Calculated properties

r2SCAN molecular dynamics run on GaP (F-43m), Ga PKA, PKA bonded to 4 P, 144-atom supercell, 0 K, recoil along [0.27 -0.77 1], 48° from the direction to a bonded neighbor, impact parameter 0.9 Å relative to the Ga atom 3.8 Å ahead (remark: not checked against measurements) finished: threshold displacement energy (for any lasting damage) = 12.5 eV, threshold displacement energy (for a Frenkel pair, not necessarily of the struck atom) = 12.5 eV
r2SCAN molecular dynamics run on AlN (P63mc), Al PKA, wurtzite lattice, 4 N nearest neighbours, simulation cell of 192 atoms at 0 K, initial velocity at roughly 3° to [10-10] and 59° to the direction towards a bonded neighbour, along a line passing 0.5 Å from the N atom 3.6 Å in front (remark: not checked against measurements; a lower window of damage may have been missed) finished: threshold displacement energy (for any lasting damage) = 93.0 eV, threshold displacement energy (for a Frenkel pair, not necessarily of the struck atom) = 93.0 eV
r2SCAN molecular dynamics run on BN, B PKA, hexagonal BN structure, bonded to 3 N, 192-atom cell at 0 K, at r2SCAN+rVV10's lattice, kicked about 3° off [0001], 88° from pointing at a bonded neighbour, on a line that passes 0.2 Å from the N atom 3.2 Å ahead (remark: not checked against measurements) finished: threshold displacement energy (for any lasting damage) = 37.4 eV, threshold displacement energy (for a Frenkel pair, not necessarily of the struck atom) = 37.4 eV
r2SCAN molecular dynamics run on Si2N2O, Si PKA, sinoite structure, c < b < a, PKA with 3 N and 1 O nearest neighbours, 200 atoms at 0 K, launch direction [-0.32 1 -0.84] lying 36° from the nearest bond, closest pass 1.0 Å to the O atom 3.6 Å ahead (remark: this method missed its lab check in oxides; the damage lies in a narrow window, as a stronger kick left none) finished: threshold displacement energy (for any lasting damage) = 59.0 eV, threshold displacement energy (for a Frenkel pair, not necessarily of the struck atom) = 93.0 eV